monoclinic zirconium oxide, Ta(Zr)–Mg(Zr) pair, charge 0, spin 1/2, about C1 symmetry, nucleus: Zr with 7 O at 2.06 to 2.26 Å, 2.26 Å from the atom with the most spin; r2SCAN on HSE06 geometries (remark: this charge is never the stable one; the isotropic part lacks core polarization; in a test radical the isotropic part was over 25% off the all-electron value); Zr-91 spin-dipolar hyperfine constant A_dip (A∥ = A_iso + 2A_dip) 0.37 MHz
HfZrO₄ (hafnium zirconate) in Pc, La(Hf)–Al(Zr) pair, polar orthorhombic phase, Hf and Zr in alternate (001) planes, charge -1, spin 1/2, about C1 symmetry, nucleus: Zr with 7 O at 2.02 to 2.36 Å, 3.66 Å from the atom with the most spin; r2SCAN on HSE06 geometries (remark: this charge is never the stable one; the isotropic part lacks core polarization; in a test radical the isotropic part was over 25% off the all-electron value); Zr-91 spin-dipolar hyperfine constant A_dip (A∥ = A_iso + 2A_dip) -1.48 MHz